{"compound": "Ba2Au4Ge3Sb", "space_group": "P-4m2, tetragonal", "method": "DFT-r2SCAN", "ε_2^inter(3 eV)": 12, "ε_2^inter(5 eV)": 7.6}
{"compound": "Sc4ZnC2Sb", "space_group": "P-6m2, hexagonal", "method": "DFT-r2SCAN", "R(450 nm) [%]": 46, "R(550 nm) [%]": 49, "R(633 nm) [%]": 49, "R(650 nm) [%]": 49}
{"compound": "CuZnGe2O6", "space_group": "C2/c", "method": "r²SCAN+U", "occupation n_4p per Ge atom": 1.0, "VBM-referenced center of mass of the occupied Ge 4p partial DOS [eV]": -4.58, "occupation n_2p per O atom": 5.1, "VBM-referenced center of mass of the occupied O 2p partial DOS [eV]": -2.94}
{"compound": "LaPd3Pt2", "space_group": "P6/mmm", "method": "DFT-r2SCAN", "volume per atom [Å³/atom]": 18.6}
{"compound": "Sr3Pt3Sn", "space_group": "Cmcm, orthorhombic", "method": "DFT-r2SCAN", "average QTAIM charge of Sr [e]": 1.36, "average QTAIM charge of Pt [e]": -1.33, "average QTAIM charge of Sn [e]": -0.07}
{"compound": "InV6Se8", "space_group": "P-1", "method": "DFT-r2SCAN", "volume per atom [Å³/atom]": 20.2}
{"compound": "Ba2PdAu", "space_group": "P4/mmm, tetragonal", "method": "DFT-r2SCAN", "worst-axis resistivity scaling figure of merit ρ_0 × λ [×10⁻¹⁶ Ω m²]": 24.3}
{"compound": "FeRh3", "space_group": "I4/mmm, tetragonal", "method": "DFT-r2SCAN", "highest spin moment in any atom-centred sphere [Bohr magnetons]": 3.37}
{"compound": "LaCoSn", "space_group": "C2/m, monoclinic", "method": "DFT-r2SCAN", "DOS at E_F with SOC [per eV per atom]": 0.47}
{"compound": "TlUCl6", "space_group": "C2/m, monoclinic", "method": "r²SCAN+U", "U–Cl nearest-neighbor distance [Å]": 2.53, "Tl–Cl nearest-neighbor distance [Å]": 3.35}
{"compound": "Sc6CO3N2", "space_group": "C2/m", "method": "DFT-r2SCAN", "Sc-3d N(E_F) per eV per Sc atom": 0.38, "C-2p N(E_F) per eV per C atom": 0.054, "O-2p N(E_F) per eV per O atom": 0.044, "N-2p N(E_F) per eV per N atom": 0.038}
{"compound": "Sr2Ag4InAl3", "space_group": "P-4m2, tetragonal", "method": "DFT-r2SCAN", "small-sphere absorption in water over the 400–700 nm range [μm²/μm³]": 32, "small-sphere absorption in water over the 700–1350 nm range [μm²/μm³]": 4.2}
{"compound": "Ag3TaI2F6", "space_group": "C2/m, monoclinic", "method": "r²SCAN shifted to the HSE06 gap", "n (λ = 589 nm, E at 35° to a)": 1.86, "refractive index along the b axis at 589 nm": 1.92, "refractive index (589 nm, 38° from c)": 2.00}
{"compound": "Y3RhCu2", "space_group": "P4/mmm, tetragonal", "method": "DFT-r2SCAN", "R(450 nm) [%]": 37, "R(550 nm) [%]": 41, "R(633 nm) [%]": 48, "R(650 nm) [%]": 50}
{"compound": "Sr2MgCu4Ge3", "space_group": "P-4m2, tetragonal", "method": "DFT-r2SCAN", "N(E_F) [per eV per atom]": 0.40}
{"compound": "C11H11BrO2S", "space_group": "Cc, monoclinic", "method": "r²SCAN+rVV10", "volume per atom [Å³/atom]": 10.4}